{"formula": "NbBr5 adsorbed on Si-terminated NbSi2(10-12) precovered with 3.3 N(CH3)2 per nm²", "case": "1.53 nm² cell", "xc": "rev-vdW-DF2", "remark": "the layer rearranges into a higher form than its reference, and a lower one may exist; it may split as it lands; the search may have missed a lower arrangement of the layer", "shortest bond from adsorbate Nb to surface Si [Å]": 2.57, "shortest bond from adsorbate Br to surface Nb [Å]": 2.81, "shortest bond from adsorbate Br to surface Si [Å]": 2.51, "longest Nb-Br bond length within the adsorbate [Å]": 2.79}
{"formula": "GaP (F-43m) with S replacing 3.12% of the P atoms (7.7×10²⁰ cm⁻³)", "case": "periodically doped with neutral impurities, r2SCAN cell parameters from before doping, excluding SOC", "xc": "HSE06 on r2SCAN geometries", "remark": "not checked against measurements", "shift on doping of the lowest level into which the conduction band edge splits [eV]": -0.085, "spectral weight of the lowest level into which the conduction band edge splits [%]": 82, "shift on doping of the second-lowest level into which the conduction band edge splits [eV]": 0.205, "spectral weight of the second-lowest level into which the conduction band edge splits [%]": 13}
{"formula": "wurtzite zinc(II) oxide", "case": "Li–N defect pair (Li_{Zn}–N_{O}), charge -1, spin 1/2, about C3v symmetry, nucleus: Zn with 1 N at 1.93 Å and 3 O at 1.98 to 2.02 Å, 1.93 Å from the atom with the most spin, mean of 3 alike", "xc": "PBEsol on HSE06 geometries", "remark": "the isotropic part lacks core polarization", "isotropic ⁶⁷Zn hyperfine coupling a [MHz]": -23.7, "axial ⁶⁷Zn hyperfine coupling b (A∥ = a + 2b) [MHz]": -3.32}
{"formula": "C_P-doped InAlP2 (P-4m2) at 1.56% site fraction, 3.4×10²⁰ C/cm³", "case": "ordered-alloy model without spin-orbit coupling, periodic arrangement of neutral dopant atoms, undoped bulk r2SCAN cell dimensions", "xc": "TASK on r2SCAN geometries", "remark": "not checked against measurements", "Fermi level below the valence band edge (undoped host with as many holes in jellium) [eV]": 0.155}
{"formula": "TiCp2 adsorbed on Si/Ti-terminated C54-TiSi2(131) (axes a < b < c)", "xc": "optB88-vdW//rev-vdW-DF2", "remark": "the same calculation in rev-vdW-DF2 missed its lab check; an adsorbate's ring lies on the surface, and has nearly left its metal", "formation energy (against Ti(s), CH4(g) and H2(g)) [eV]": 7.36}
{"formula": "clean InAs(001)-β2(2×4)", "case": "reaction PH2C(CH3)3(g) → PHC(CH3)3* + H* (dissociative adsorption) at the two atoms of one dimer (bare As and bare As), topmost dimer, cell area 2.96 nm²", "xc": "RPBE//r2SCAN+rVV10", "remark": "not checked against measurements", "reaction energy (from the separated reactants to the product) [eV]": 0.61}
{"formula": "amorphous In-Ga oxide (In:Ga = 1:5)", "case": "Ga atom (bonded to 5 O; 3.70 Å from the defect) at an O vacancy holding one H (charge +1; as H on metal; the missing O was bonded to 3 Ga; nearest metals Ga at 1.9 Å, Ga at 2.1 Å, Ga at 2.4 Å, Ga at 3.4 Å and Ga at 3.6 Å)", "xc": "LAK on r2SCAN geometries", "remark": "such values missed their lab check; a learned potential made the glass; includes a lasting rearrangement of the glass", "quadrupole coupling C_Q of ⁷¹Ga [MHz]": -12.5}
{"formula": "trigonal yttrium oxyfluoride", "case": "Y-site Rh (Rh_{Y})", "xc": "r2SCAN with HSE06 band edges", "remark": "the carriers may be the host's own; a charge may not be stable", "highest stable charge [e]": 3, "lowest stable charge [e]": -4}
{"formula": "reaction HfCpCl3* + Si* → HfCpCl2* + SiCl* on Si-terminated HfSi(210) (axes b < c < a)", "xc": "rev-vdW-DF2", "remark": "this method missed its lab check; no saddle, and the path may rise further", "energy of the proposed path's top above the separately adsorbed reactants [eV]": 0.81}
{"formula": "InAs (F-43m) with Sb replacing 1.56% of the As atoms (2.8×10²⁰ cm⁻³)", "case": "neutral dopants in a periodic supercell, lattice constants fixed at the undoped r2SCAN+rVV10 values, without SOC", "xc": "TASK on r2SCAN geometries", "remark": "the same calculation in HSE06 missed its lab check", "calculated change in the band gap on doping (between the host-like band edges) [eV]": 0.000}
{"formula": "ferroelectric LiNbO3", "sg": "R3c", "case": "Fe on Nb's site, in the growth that favours it most, with chemical potentials relative to the elements of -2.64 eV for Fe and -7.72 eV for Nb", "xc": "r2SCAN with HSE06 band edges", "remark": "not checked against measurements", "formation energy with Fermi level at valence band top (charge -2) [eV]": 6.57, "formation energy with Fermi level at valence band top (charge -3) [eV]": 10.69, "formation energy with Fermi level in mid gap [eV]": 1.54}
{"formula": "amorphous 2:3:1 indium-gallium-zinc oxide", "case": "O atom (bonded to 2 In and 1 Ga; 2.97 Å from the defect) at an O vacancy holding two H (charge 0; as two H on metals; the missing O was bonded to 2 In and 2 Ga; nearest metals Ga at 2.2 Å, In at 2.3 Å, In at 2.4 Å, Ga at 2.5 Å and In at 3.4 Å)", "xc": "HSE06 on r2SCAN geometries", "remark": "such values missed their lab check; a learned potential made the glass", "quadrupole coupling C_Q of ¹⁷O [MHz]": 4.64}
{"formula": "monoclinic ZrO2", "sg": "P21/c", "case": "C on O's site next to Ca on Zr's site, charge -1, spin 1/2, on the O site with 3 Zr at a mean 2.09 Å, about C1 symmetry, nucleus: Zr with 6 O at 2.05 to 2.31 Å and 1 C at 2.25 Å, 2.25 Å from the atom with the most spin", "xc": "HSE06 hybrid DFT", "remark": "the sign means little, as η is near 1", "quadrupole coupling eQVzz/h of ⁹¹Zr [MHz]": -27.8, "field-gradient asymmetry η": 0.96}
{"formula": "amorphous In-Ga-Zn oxide (In:Ga:Zn = 1:1:4)", "case": "O atom (bonded to 4 Zn; 2.98 Å from the defect) at an O vacancy with one H 3.8 Å away (charge -1; as H on metal; the missing O was bonded to 1 In, 1 Ga and 2 Zn; the metals nearest to the vacant site are Zn at 1.6 Å, In at 1.6 Å, Zn at 2.1 Å, Zn at 2.4 Å and Ga at 2.9 Å)", "xc": "HSE06 on r2SCAN geometries", "remark": "such values missed their lab check; a learned potential made the glass; it may ionize in a larger cell; metals trap two of the electrons, and in HSE06 such forms are almost never as stable as charge +1", "quadrupole coupling C_Q of ¹⁷O [MHz]": -2.53}
{"formula": "amorphous 3:1:1 indium-gallium-zinc oxide", "case": "In atom (bonded to 6 O; 3.53 Å from the defect) at an O vacancy holding two H (charge 0; as two H on metals; the missing O was bonded to 4 In; nearest metals In at 2.1 Å, In at 2.2 Å, In at 2.4 Å, In at 2.6 Å and In at 3.8 Å)", "xc": "LAK on r2SCAN geometries", "remark": "such values missed their lab check, which had only other elements; a learned potential made the glass; the structure isn't a minimum in HSE06", "quadrupole coupling C_Q of ¹¹⁵In [MHz]": 252}
{"formula": "zinc-blende silicon carbide", "case": "P interstitial (P_{i}), charge state +1", "xc": "r2SCAN meta-GGA", "on-site force constant of P (softest direction) [eV/Å²]": 14.7, "on-site force constant of P (intermediate direction) [eV/Å²]": 24.7, "on-site force constant of P (stiffest direction) [eV/Å²]": 27.7}
{"formula": "modified H:Si(110), 1 ML H on top Si sites plus 3.2 H per nm²", "case": "recoil ejection of H from the surface, 1.25 nm² slab at 0 K, outermost H launched along the outward normal, 1 bond to substrate Si", "xc": "r2SCAN molecular dynamics", "remark": "not checked against measurements", "outward kinetic energy left to the H once it has escaped (estimated after a recoil of 4.327 eV) [eV]": 0.14, "outward kinetic energy left to the H once it has escaped (estimated after a recoil of 5.645 eV) [eV]": 1.58}
{"formula": "gaseous ZnEt2(OH2)", "case": "name: aquadiethylzinc", "xc": "CCSD(T)//ωB97X-D3(BJ)", "remark": "not checked against measurements; the ion is at best metastable; a dipole-bound anion wouldn't show in this basis", "adiabatic electron affinity (the anion is in loosely held pieces) [eV]": -0.36}
{"formula": "fluorinated (-111)-oriented slab of monoclinic HfO2 with 18.3 × 10¹⁴ fluorine atoms per cm²", "case": "reaction Hf(OiPr)3* + F* + iPrOH(g) → Hf(OiPr)4* + HF(g) at a top Hf atom (originally bonded to 6 F; already out on the surface, 6.3 Å from its lattice site), 1.31 nm² supercell with the surface rebuilt", "xc": "r2SCAN+rVV10", "remark": "not checked against measurements; includes a rearrangement of the surface; the surface has many rebuilt forms, and lower ones may exist; the surface is metastable, as it has a lower form", "reaction energy of the ligand's uptake [eV]": 0.08}
{"formula": "F at the (114)[1-10] Σ9 STGB of bcc W", "case": "1.17 at/nm² of solute", "xc": "RPBE", "remark": "the same calculation in r2SCAN missed its lab check", "segregation energy from its most stable site in bulk W (negative if bound) (most stable site) [eV]": -3.13}
{"formula": "reaction AlH(CH3)2* → AlH(CH3)* + CH3* on Al/Sc-terminated Al3Sc(111) precovered with 2.5 (MeCp) per nm²", "case": "A = 2.03 nm²", "xc": "harmonic transition-state theory on RPBE//rev-vdW-DF2", "remark": "the surface itself rearranges; the layer rearranges into a higher form than its reference, and a lower one may exist; may include a further rebuilding of the surface", "log10 of the forward rate constant in s⁻¹ (200 °C)": 6.9, "log10 of the forward rate constant in s⁻¹ (300 °C)": 7.9, "log10 of the forward rate constant in s⁻¹ (400 °C)": 8.6}
{"formula": "bilayer of GaSe-type GaInS2 (S-Ga-In-S from the bottom) on SnS2 in AbC AccA stacking", "case": "stacking written from the bottom layer up, anion sites capitalized, lattice mismatch fully accommodated by strain", "xc": "r2SCAN+rVV10", "remark": "not checked against measurements", "valence band maximum relative to the vacuum above (at 0.28 of the way from Γ to K) [eV]": -6.806, "share of the valence band maximum on layer 1 from the bottom [%]": 8, "share of the valence band maximum on layer 2 from the bottom [%]": 92, "conduction band minimum relative to the vacuum above (at M) [eV]": -5.600, "share of the conduction band minimum on layer 1 from the bottom [%]": 97, "share of the conduction band minimum on layer 2 from the bottom [%]": 3}
{"formula": "AlN(10-10), with one OH on each top Al and one H on each top N, after replacing 6.5 OH per nm² by Br", "case": "removal of one surface atom as AlBr3(g), 0.93 nm² cell", "xc": "r2SCAN+rVV10", "remark": "not checked against measurements; an upper bound; the starting surface has a lower form", "removal energy (at the easiest site found, with any ligands taken from the surface) [eV]": 4.63}
{"formula": "tantalum mononitride", "sg": "P-6m2", "case": "isolated [0001] nanowire with a diameter of 1.34 nm, made, 38 atoms per unit cell, composition Ta19N19", "xc": "PBEsol on rescaled r2SCAN geometries", "remark": "a lower magnetic state may have been missed", "density of states at the Fermi level [states/(eV atom)]": 0.419}